First-principles data

LaSc2In2N5 [Imm2] by PBEsol (remark: doubtful) → mean electron effective mass 0.74 electron masses